DFT results

formula & theory & Mo-O bond length within the adsorbate [Å] \\
\hline
MoOI adsorbate on Mo$_{3}$Si(110), Si-terminated & rev-vdW-DF2 & 2.02 \\
MoOCl$_{2}$* on the Si-terminated hexagonal MoSi$_{2}$(10$\bar{1}$1) surface & rev-vdW-DF2 & 2.01 \\